Simulation summary

Within RPBE-D3(0) on r2SCAN+rVV10 geometries, one NH$_{3}$ molecule interacting with a free-standing graphene sheet with a naphthalene-shaped ten-atom vacancy whose 8 edge atoms are each bonded to one H atom (remark: r2SCAN+rVV10 missed its lab check on the few such cases measured; partly strain, at r2SCAN+rVV10's lattice constant; only a gas that has settled in a well meets a barrier) is found to have an energy relative to the free gas (at the transition state for passing through) of -0.14 eV. one CO molecule on free-standing monolayer h-BN with a triangular nine-atom hole (six B and three N) whose 9 rim atoms each carry one H was studied in r2SCAN+rVV10 (remark: r2SCAN+rVV10 missed its lab check on the few such cases measured; only a gas that has settled in a well meets a barrier), where its energy relative to the free gas (at the transition state for passing through) equals -0.001 eV. one Cl$_{2}$ molecule on a suspended pristine bilayer of hexagonal SiO$_{2}$ was studied in HSE06-D3(BJ) on r2SCAN+rVV10 geometries (remark: r2SCAN+rVV10 missed its lab check on the few such cases measured; partly strain, at r2SCAN+rVV10's lattice constant), where its energy relative to the free gas (at the transition state for passing through) equals 1.65 eV, its barrier to pass through the sheet from its physisorption well equals 1.88 eV and its barrier from its well within the opening to the highest point of its way through equals 0.62 eV.